formula	method	result
Ru grain boundary on (10-15) with interstitial hole 2 occupied by O	PET-MAD (a learned potential)	segregation energy per point defect -1.83 eV; excess volume per unit grain boundary area 0.368 Å
Cu Σ11(113) GB (3× supercell) with S substituted at its most open site	r2SCAN (our DFT code, on a learned potential's structure, mesh ang: 32)	segregation energy per point defect -0.22 eV; boundary energy γ 0.25 J m-2
a Σ3(112) grain boundary in Mo with O for its roomy atom	DFT (r2SCAN)	segregation energy per point defect -1.76 eV; boundary energy γ -1.64 J m-2; excess volume per unit grain boundary area 0.591 Å
a Σ19(116) grain boundary in Mo, second form, with its roomy atom taken out and its tight atom taken out	LDA (VASP, on a learned potential's structure, mesh ang: 45)	segregation energy per point defect -2.90 eV; boundary energy γ 2.173 J m-2